First-principles data

transition-state theory on rev-vdW-DF2//r²SCAN+rVV10 run on amorphous HfO2 with 6.7 OH per nm², reaction HfCl4 → HfCl3* + Cl* at a full inhibitor layer of butylphosphonic acid (bound by BuPO3H2 + OH* → PC4H10O3* + H2O; 3.3 per nm²), less one molecule per cell,, 1.19 nm² cell, gas at 10 Pa (remark: not checked against measurements; an unconfirmed saddle; one patch of a glass that a learned potential made; with estimated vibrations) finished: common logarithm of the forward reaction rate coefficient (per second, from the adsorbed state) at 250 °C = 10.4
transition-state theory on optB88-vdW//r²SCAN+rVV10 run on amorphous SiO2 after drying, with exposed, strained Si and a free OH coverage of 1.4 per nm², reaction O-H* + PCl3 → O-PCl2* + HCl, 1.45 nm² cell, gas at 10 Pa (remark: r2SCAN+rVV10 missed its lab check on sticking probabilities; one patch of a glass that a learned potential made; the slab has a lower form; with estimated vibrations) finished: common logarithm of the forward reaction rate coefficient (per second, from the adsorbed state) at 250 °C = -0.9
transition-state theory on optB88-vdW//r²SCAN+rVV10 run on amorphous Si3N4 with 4.3 NH2 and 4.3 NH per nm², reaction N-H* + Mo(MeCp)(CO)2(NO) → N-Mo(CO)2(NO)* + MeCpH (Mo(MeCp)(CO)2(NO) = dicarbonyl(methylcyclopentadienyl)(nitrosyl)molybdenum), 1.16 nm² cell, gas at 10 Pa (remark: r2SCAN+rVV10 missed its lab check on sticking probabilities; its edge-sharing tetrahedra may be unusually reactive; one patch of a glass that a learned potential made; the slab has a lower form; with estimated vibrations) finished: common logarithm of the forward reaction rate coefficient (per second, from the adsorbed state) at 250 °C = -0.8
transition-state theory on optB88-vdW//r²SCAN+rVV10 run on Si(100)-(2×1) surface with one OH and one H per dimer and all OH groups aligned on one side of the row, reaction O-[C3H9Si]* + Ru(EtCp)2 → O-Ru(EtCp)* + [C3H9Si]EtCp (Ru(EtCp)2 = bis(ethylcyclopentadienyl)ruthenium) at a full inhibitor layer of (dimethylamino)trimethylsilane (bound by SiMe3(NMe2) + H* → SiC3H9* + C2H7N; 3.4 per nm²), less one molecule per cell,, 1.18 nm² cell, gas at 10 Pa (remark: not checked against measurements; from a constrained structure, not a true saddle; with estimated vibrations) finished: common logarithm of the forward reaction rate coefficient (per second, from the adsorbed state) at 250 °C = -36.5